Simulation summary

| compound | case | theory | remark | log10 k_fwd (s⁻¹) at 200 °C | log10 k_fwd (s⁻¹) at 300 °C | log10 k_fwd (s⁻¹) at 400 °C | 300 °C reverse rate constant per site at unit coverages, log10(k/s⁻¹) |
|---|---|---|---|---|---|---|---|
| the reaction CH2C(C)C(CH)CH2* → CH2C(C)C(C)CH2* + H* on Ru(10-15) | - | harmonic transition-state theory on optB88-vdW//rev-vdW-DF2 | the same calculation in rev-vdW-DF2 missed its lab check on barriers | 9.8 | 10.4 | 10.8 | 6.0 |
| reaction Al(acac)(CH3)* → Al(CH3)* + acac* on Mo(321) | acac: acetylacetonate | harmonic transition-state theory on RPBE//rev-vdW-DF2 | - | -1.5 | 1.1 | 2.9 | 0.0 |